First-principles data

* WSi2 [I4/mmm], Ag migration by the vacancy mechanism, on W's site, paired with a vacancy of W, rich limits set by the pure elements or spontaneous vacancies, ignoring other compounds: RPBE on r2SCAN geometries (remark: the same calculation in r2SCAN missed its lab check; may not be converged with the cell's size; an upper bound; diffusion in real samples may be far faster) activation energy for diffusion including vacancy formation in the tungsten-rich limit 9.05 eV, activation energy for diffusion including vacancy formation in the silicon-rich limit 8.14 eV
* one Ir atom on free-standing monolayer 1H-MoS2 with one S vacancy in the upper face, at 2% biaxial tension: r2SCAN+rVV10 (remark: not checked against measurements; from below, a trap on the path costs more to leave) out-of-plane diffusion barrier across the sheet from the top side, from the landing site 3.20 eV, ΔE‡ for upward passage through the sheet, relative to the landing site on the lower face 0.92 eV
* zinc-blende GeSi [F-43m], Au on Ge's site, with the pure elements as reservoirs: rev-vdW-DF2 with HSE06 band edges (remark: not checked against measurements) formation energy with the Fermi level at midgap 1.28 eV, equilibrium charge state for a mid-gap Fermi level -1 e
* clean (100) surface of TiN, reaction Ru(tmm)(CO)3 → Ru(tmm)(CO)2* + CO* (Ru(tmm)(CO)3 = tricarbonyl(trimethylenemethane)ruthenium) at a full inhibitor layer of trimethoxy(propyl)silane (bound by Si(nPr)(OMe)3 → SiC5H13O2* + CH3O*; 1.7 per nm²), 1.78 nm² cell, gas at 10 Pa: transition-state theory on r2SCAN+rVV10 (remark: not checked against measurements; its electronic state is in doubt; no saddle was found; the products lie above the transition state; with estimated vibrations) log10(forward TOF / s⁻¹) at 250 °C, without the back reaction -2.5